Calculated properties

Within r2SCAN on HSE06 geometries, Pd on Mg's site in MgO (Fm-3m) (charge -1, spin 1/2, about D4h symmetry, nucleus: O with 5 Mg at 1.92 to 2.08 Å and 1 Pd at 2.38 Å, 2.38 Å from the atom with the most spin, mean of 2 alike) is found to have a ¹⁷O quadrupolar coupling constant CQ of 0.78 MHz and an atomic spin population (Voronoi partitioning) of -0.009 electrons.

Within a collision-limit estimate on ωB97M-V//PBE0-D3(BJ), the gas-phase reaction Ni(C5Me5)2 → Ni(C5Me5) + C5Me5 (remark: not checked against measurements; a ground state's spin is unsure) is found to have an upper-bound log10 k(p→∞) at 200 °C, with k in s⁻¹ of -17.7, an upper-bound log10 k(p→∞) at 300 °C, with k in s⁻¹ of -10.9 and an upper-bound log10 k(p→∞) at 400 °C, with k in s⁻¹ of -6.2.

Within G0W0@ωB97X-D3(BJ)//ωB97X-D3(BJ), gaseous SiH(vinyl) (name: hydrido(vinyl)silicon) is found to have an ionisation energy of occupied level 7, counted from the highest, degenerate levels grouped of 19.5 eV.

the F-doped (20-21)[1-210] symmetric tilt GB in hcp Ru (Ru substitutional site, 1.4 Å off the boundary plane, 1 solute/0.72 nm²) was studied in r2SCAN meta-GGA (remark: this method missed its lab check), where its segregation energy relative to a substitutional site in bulk Ru (negative = favorable segregation) equals -0.39 eV.

Within B3LYP-D4/C-PCM with 12 explicit outer waters, [La(C2H4NO2)(OH)(H2O)6]⁺ dissolved in water (square antiprismatic, singlet, ligand bound by 1 carboxyl O; ligand, in any protonation state: glycinate) is found to have a mean coordination bond length ⟨La–O(carboxyl)⟩ of 2.651 Å, a mean La–O(hydroxo) distance of 2.479 Å, an average La–OH₂ bond length of 2.662 Å, a no. of H-bonds donated to outer H₂O of 9 and a nHB accepted from outer-shell waters of 8.

An O atom (bonded to 2 In and 1 Ga; to 3 In and 1 Ga without the defect; 3.16 Å from the defect) at an O vacancy (charge +2; the missing O was bonded to 4 In; nearest metals In at 2.2 Å, In at 2.5 Å, In at 2.6 Å, In at 2.7 Å and In at 3.1 Å) in amorphous indium gallium zinc oxide with an atomic ratio of In:Ga:Zn = 3:1:1 was studied in LAK on r2SCAN geometries (remark: such values missed their lab check; a learned potential made the glass), where its nuclear quadrupole coupling constant C_Q of ¹⁷O equals 4.54 MHz.

A Zn atom (bonded to 4 O; 3.90 Å from the defect) at an O vacancy (charge +2; the missing O was bonded to 2 Ga and 1 Zn; nearest metals Ga at 2.0 Å, Ga at 2.1 Å, Zn at 2.1 Å, Ga at 2.2 Å and Ga at 3.2 Å) in a-GaZnO (Ga:Zn = 1:1) was studied in LAK on r2SCAN geometries (remark: such values missed their lab check; a learned potential made the glass; includes a lasting rearrangement of the glass), where its C_Q (e²qQ/h) of ⁶⁷Zn equals 15.1 MHz.

Within r2SCAN+rVV10, the short-circuited Mo(110)/Pca2_1-ZrO2(001)/Mo(110) heterostructure (8 cation planes thick, bcc Mo strained to fit the film, abrupt single-domain model, polarization counted from cubic fluorite, polarized from bottom to top, with one O moved from the film's outermost layer into the electrode at the top interface, one per 80 Å², neutral cell) (remark: not checked against measurements) is found to have a ΔNe (Bader, defect to bottom electrode's own atoms) of -0.04, a Bader electron transfer ΔN (defect → top-electrode atoms) of -0.15, a moved-O Bader charge of -1.15 e and a distance of the displaced O past the first metallic plane of the electrode of 1.04 Å.